## ZrGeTe (P4/nmm)
PBEsol results
weighted surface energy γ̄ (Wulff shape): 0.57 J/m^2
proportion of the equilibrium particle surface occupied by the dominant facet type: 63 %
flatness of the equilibrium crystal habit: 3.742
elongation of the crystal's equilibrium form: 1
equilibrium crystal shape (ECS) sphericity Ψ: 0.70
5 nm particle formation energy: -0.746 eV per atom

## Mn2Pd3 (C2/m, No. 12)
r²SCAN results
weighted surface energy γ̄ (Wulff shape): 1.513 J/m^2
proportion of the equilibrium particle surface occupied by the dominant facet type: 37 %
flatness of the equilibrium crystal habit: 1.02
elongation of the crystal's equilibrium form: 1.01
equilibrium crystal shape (ECS) sphericity Ψ: 0.93
5 nm particle formation energy: -0.177 eV per atom

## AgZnInTe3 (C2221, No. 20)
r2SCAN+rVV10 results
weighted surface energy γ̄ (Wulff shape): 0.41 J/m^2
proportion of the equilibrium particle surface occupied by the dominant facet type: 35 %
flatness of the equilibrium crystal habit: 1.06
elongation of the crystal's equilibrium form: 1.03
equilibrium crystal shape (ECS) sphericity Ψ: 0.92
5 nm particle formation energy: -0.278 eV per atom

## Sr2Cd6Sn3 (P-62m, No. 189)
PBEsol results
weighted surface energy γ̄ (Wulff shape): 0.613 J/m^2
proportion of the equilibrium particle surface occupied by the dominant facet type: 56 %
flatness of the equilibrium crystal habit: 1
elongation of the crystal's equilibrium form: 1.12
equilibrium crystal shape (ECS) sphericity Ψ: 0.94
5 nm particle formation energy: -0.188 eV per atom

## Ca4Cd3Pb (Im-3m)
r2SCAN+rVV10 results
weighted surface energy γ̄ (Wulff shape): 0.857 J/m^2
proportion of the equilibrium particle surface occupied by the dominant facet type: 58 %
flatness of the equilibrium crystal habit: 1
elongation of the crystal's equilibrium form: 1
equilibrium crystal shape (ECS) sphericity Ψ: 0.95
5 nm particle formation energy: -0.301 eV per atom

## YCu2Te3 (C2/m, No. 12)
PBEsol results
weighted surface energy γ̄ (Wulff shape): 0.32 J/m^2
proportion of the equilibrium particle surface occupied by the dominant facet type: 30 %
flatness of the equilibrium crystal habit: 1.36
elongation of the crystal's equilibrium form: 1.41
equilibrium crystal shape (ECS) sphericity Ψ: 0.87
5 nm particle formation energy: -0.507 eV per atom

## Hf2GaC (P63/mmc, No. 194)
PBEsol results
weighted surface energy γ̄ (Wulff shape): 2.19 J/m^2
proportion of the equilibrium particle surface occupied by the dominant facet type: 40.6 %
flatness of the equilibrium crystal habit: 1
elongation of the crystal's equilibrium form: 1.07
equilibrium crystal shape (ECS) sphericity Ψ: 0.94
5 nm particle formation energy: -0.530 eV per atom

## Sr4PtO6 (R-3c, No. 167)
r²SCAN results
weighted surface energy γ̄ (Wulff shape): 1.08 J/m^2
proportion of the equilibrium particle surface occupied by the dominant facet type: 53 %
flatness of the equilibrium crystal habit: 1
elongation of the crystal's equilibrium form: 1.51
equilibrium crystal shape (ECS) sphericity Ψ: 0.92
5 nm particle formation energy: -2.358 eV per atom

## MgCN2 (I-42d)
r²SCAN results
weighted surface energy γ̄ (Wulff shape): 0.71 J/m^2
proportion of the equilibrium particle surface occupied by the dominant facet type: 40 %
flatness of the equilibrium crystal habit: 1
elongation of the crystal's equilibrium form: 2.13
equilibrium crystal shape (ECS) sphericity Ψ: 0.883
5 nm particle formation energy: -0.584 eV per atom

## Zr3Te (I-4)
PBEsol results
weighted surface energy γ̄ (Wulff shape): 1.465 J/m^2
proportion of the equilibrium particle surface occupied by the dominant facet type: 27 %
flatness of the equilibrium crystal habit: 1.09
elongation of the crystal's equilibrium form: 1
equilibrium crystal shape (ECS) sphericity Ψ: 0.97
5 nm particle formation energy: -0.316 eV per atom

## Sr4BiAsO (I4mm, No. 107)
r2SCAN+rVV10 results
weighted surface energy γ̄ (Wulff shape): 0.70 J/m^2

## V3Mn3Si2 (R3m, No. 160)
r²SCAN results
weighted surface energy γ̄ (Wulff shape): 2.201 J/m^2
flatness of the equilibrium crystal habit: 1
elongation of the crystal's equilibrium form: 1
equilibrium crystal shape (ECS) sphericity Ψ: 0.95
5 nm particle formation energy: -0.190 eV per atom